Simulation summary

compound & space group & system & method & nearest-neighbour Y–Si distance, charge state +2 [Å] & displacement of Y from the lattice site in charge state +2 [Å] & nearest-neighbour Y–Si distance, charge state +1 [Å] & displacement of Y from the lattice site in charge state +1 [Å] & nearest-neighbour Y–C distance, charge state -1 [Å] & displacement of Y from the lattice site in charge state -1 [Å] \\
\hline
4H-SiC & P63mc & Y on C's site, on the 2a site with 4 Si neighbours at a mean 1.89 Å & DFT (r2SCAN) & 2.34 & 0.97 & 2.36 & 0.95 & 2.42 & 0.94 \\